Computed values

Task: estimate the transition-state theory on RPBE with r2SCAN+rVV10's prefactor result for a single Au adatom on Mo(211) (remark: the same calculation in r2SCAN+rVV10 missed its lab check on barriers).
Answer: hopping rate per path in the easiest direction at 25 °C 5.3e+08 s⁻¹, hopping rate per path in the easiest direction at 100 °C 2.3e+09 s⁻¹, hopping rate per path in the easiest direction at 250 °C 1.3e+10 s⁻¹ and hopping rate per path in the easiest direction at 400 °C 3.3e+10 s⁻¹

Task: estimate the r2SCAN+rVV10 result for a Ge atom (bonded to 4 H) of intact adsorbed GeH4 on F-terminated monoclinic HfO₂(001) (7.6 bridging F/nm²) (at a coverage of 0.95/nm²) (remark: one of several forms of this termination; the surface is metastable, as it has a lower form).
Answer: shortest Ge–H bond 1.51 angstrom, maximum bond distance r_max(Ge–H) 1.54 angstrom and z coordinate relative to the highest non-hydrogen atom of the slab without adsorbate 2.1 angstrom

Task: estimate the HSE06 on r2SCAN geometries result for an O atom (bonded to 3 In and 1 Ga at 1.98 to 2.18 Å) in amorphous In-Ga-O with In:Ga = 3:1 (pristine, quenched model 8) (remark: such values missed their lab check; a learned potential made the glass).
Answer: ¹⁷O NMR quadrupolar coupling parameter C_Q -1.05 MHz

Task: estimate the HISS result for Fe on Ga's site next to a vacancy of Ga in wurtzite GaN in P63mc (net spin 2 μB at charge 0 and 3 μB at charge -1) (remark: the spin is unsure; may be a broken-symmetry spin state; such values missed their lab check).
Answer: relaxation energy in charge state 0, from the equilibrium geometry of charge state -1 0.69 eV, Huang–Rhys factor on the q = 0 potential energy surface, starting from the q = -1 structure 16, effective vibrational energy ħΩ of the charge 0 state along the 0/-1 configuration coordinate 37 meV, relaxation energy in charge state -1, from the equilibrium geometry of charge state 0 0.72 eV, Huang–Rhys factor on the q = -1 potential energy surface, starting from the q = 0 structure 16 and effective vibrational energy ħΩ of the charge -1 state along the 0/-1 configuration coordinate 40 meV